formula  symmetry  method  remark  net spin moment [μB per atom]
FeCo2Ir2  R3m  DFT (r2SCAN)  -  1.59
Ga(SO4)F  C2/c, no. 15  r2SCAN+rVV10  -  0.00
CrO(OH)  P213, no. 198  DFT-PBE  -  0.00
Li2SrGeSe4  I-42m  DFT (r2SCAN)  -  0.00
double perovskite Cs2AgSbCl6  Fm-3m  hybrid DFT (HSE06)  -  0.00
Ca2LuNi9 intermetallic  R-3m, no. 166  DFT (r2SCAN)  -  0.22
rubidium iron gold chloride (Rb2FeAuCl6)  C2/m, no. 12  r2SCAN+U+rVV10  -  0.00
mercury manganese selenide (Hg4MnSe5)  R3m, no. 160  r2SCAN+rVV10  -  0.00
NiCoO4  P2/m  DFT (r2SCAN)  -  0.00
Ni2Se2BrCl  Pmm2  r2SCAN+rVV10  -  0.00
rubidium indium bromide (RbIn2Br6)  P-4, no. 81  r2SCAN+rVV10  -  0.00
magnesium nickel fluoride (Mg2NiF7)  P-1, no. 2  r2SCAN+U  the magnetic order is undecided  0.00
Rb2LiAsO4  Cmc21, no. 36  DFT-PBE  -  0.00
cesium cobalt oxide (Cs2Co2O5)  Cccm, no. 66  r2SCAN+U  -  0.00
BaUIr2  R-3m  hybrid DFT (HSE06)  -  0.46
titanium fluoride (TiF4)  I4/mmm, no. 139  DFT (r2SCAN)  -  0.00
cesium magnesium iodide (CsMgI3)  Pm-3m, no. 221  DFT (r2SCAN)  -  0.00
ordered HgI0.5Br1.5  R-3, no. 148  r2SCAN+rVV10  -  0.00
BaPdF2  Fm-3m  DFT-PBE  -  0.00
MnP-type MoAs  -  DFT (r2SCAN)  -  0.00
cobalt nickel boride (CoNiB2)  Pmmn, no. 59  DFT (r2SCAN)  the magnetic order is undecided  0.00
lithium silver chromium fluoride (LiAgCrF6)  P312, no. 149  hybrid DFT (HSE06)  -  0.00
lithium erbium magnesium oxide (LiErMg3O5)  Imm2, no. 44  DFT (r2SCAN)  4f moments left out  0.00
TaO(AsO4)  C2, no. 5  DFT (r2SCAN)  -  0.00
ZrCuIn intermetallic  F-43m, no. 216  DFT-PBE  -  0.00
zirconium titanium gold nitride (ZrTi2AuN)  P4/mmm, no. 123  DFT (r2SCAN)  -  0.00
thallium mercury selenide (Tl2HgSe4)  Cmc21, no. 36  DFT (r2SCAN)  -  0.00
barium gallium tin sulfide (BaGa2SnS6)  P1, no. 1  HSEsol  -  0.00
sodium iron sulfide (NaFe4S2)  P42/mnm, no. 136  DFT (r2SCAN)  -  1.64
LiCo(SO4)2  P-4, no. 81  r2SCAN+U  -  0.00
lithium strontium gold carbide (LiSrAuC4)  C2, no. 5  DFT (r2SCAN)  -  0.00
WNBr3  P-1, no. 2  r2SCAN+rVV10  -  0.00